Computed values

ScInN2 [P4/nmm] by SevenNet-0 (machine-learned potential) → atomic volume 12.2 Å³ per atom
TaVCSi [P-3m1] by rVV10 → atomic volume 12.9 Å³ per atom
LuHOSe [P21/m] by MACE-MPA-0+D3(BJ) (machine-learned potential) → atomic volume 15.3 Å³ per atom
PdAuIn [Imma] by HSE → atomic volume 20.9 Å³ per atom